Calculated properties

## P21/c Hf0.5Zr0.5O2 with 3.12% of the cations replaced by Be, charge-balanced by O vacancies at 1.56% site concentration, in-plane lattice fixed to the polar phase's (111) plane at 0% biaxial strain, most stable orientation of this phase, one Zr16Hf15BeO63 special quasirandom structure
r2SCAN results
remark: not checked against measurements; the monoclinic phase is strongly distorted
energy difference from the polar Pca2_1 film, E − E_film(Pca2_1): 20.8 meV per formula unit

## Ti5Si3 (P6_3/mcm, No. 193), germanium dopant on a silicon site (Ge_{Si})
r2SCAN results
magnetic moment on the Ge atom: 0 μ_B
relaxation volume: 1.8 Å3
shortest Ge-Ti interatomic distance: 2.58 Å
shortest Ge-Si interatomic distance: 3.04 Å

## ruthenium on Si sites in the tetragonal MoSi2(110) / Ta-terminated WC-type TaN(0001) coincidence interface, minimum-energy site, areal solute density 1/0.71 nm⁻², commensurate 4:9 surface cells, θ = 0.1°, ε(TaN) = 2.8%, 2.5%
r2SCAN results
remark: an idealized interface, with no sites tried inside the TaN; may not be fully relaxed
shortest Ru-Si distance from the solute: 2.45 Å
shortest Ru-Ta distance from the solute: 2.55 Å
shortest Ru-Mo distance from the solute: 2.72 Å
net atomic charge of the Ru solute (Bader): -0.90 e
on-site moment of the Ru solute by Hirshfeld population analysis: 0.00 μ_B
site volume of the Ru solute from Voronoi tessellation: 14.4 Å3

## beta-Ga2O3, zinc–vacancy complex (Zn_{Ga}–V_{O}), charge +1, on the O site with 3 Ga at 1.84 to 1.94 Å and the Ga site with 4 O at 1.84 to 1.87 Å, atom: O with 2 Ga at 1.82 to 1.90 Å and 1 Zn at 1.84 Å, 1.8 Å from the defect
r2SCAN results
O Bader charge q (ground state): -1.28 e
O Bader charge variation ΔQ with respect to the perfect lattice: 0.02 e